First-principles data

monoclinic MgBeSe2 (space group Cm) by DD-r²SCANH => calculated minimum direct band gap 4.541 eV